DFT results

At the r²SCAN+rVV10 level, Rb2PoCl6 in Fm-3m shows a formation energy of -1.6 eV per atom.
According to r²SCAN+U, Cs2PuI2Br4 in C2/m has a formation energy of -1.8 eV per atom.
At the DFT-r2SCAN level, HfNbFe2 in Fm-3m shows a formation energy of 0.0 eV per atom.
At the DFT-r2SCAN level, Ba5Cu2 in C2/c shows a formation energy of 0.0 eV per atom.
According to DFT-r2SCAN, CoPd5Cu4 in P4/mmm has a formation energy of -0.1 eV per atom.
At the r²SCAN+rVV10 level, CsBiP2S6 in P2_1 shows a formation energy of -0.7 eV per atom.
According to DFT-r2SCAN, Mg3Rh2AuIn3 in P-62m has a formation energy of -0.4 eV per atom.
According to DFT-r2SCAN, ScPdZn11 in C2/m has a formation energy of -0.2 eV per atom.